Compound	Case	Functional	Remark	⁶⁷Zn quadrupolar coupling constant C_Q [MHz]	Asymmetry ηQ of the quadrupole coupling tensor
InGaZnO4 (amorphous, quench rate = 270 K/ps)	Zn atom (bonded to 4 O; 3.07 Å from the defect) at an O vacancy (charge +2; the missing O was bonded to 2 In and 2 Zn; nearest metals In at 2.2 Å, In at 2.4 Å, Zn at 2.7 Å, Zn at 2.9 Å and Zn at 3.1 Å)	r2SCAN	such values missed their lab check; a learned potential made the glass	28.1	0.80